{"compound": "TaIrSi", "space_group": "F-43m", "method": "AM05", "calculated smallest direct gap [eV]": 1.379}
{"compound": "GaBP2", "space_group": "P3m1", "method": "M06-SX", "calculated smallest direct gap [eV]": 1.909}
{"compound": "wurtzite BeO", "space_group": "P63mc", "method": "HISS+SOC", "calculated smallest direct gap [eV]": 10.99, "experiment": "band gap = 10.6 eV"}
{"compound": "LiSn2Br5", "space_group": "P-1", "system": "cell parameters taken from LiSn2Cl5", "method": "evGW0@r2SCAN", "calculated smallest direct gap [eV]": 3.224}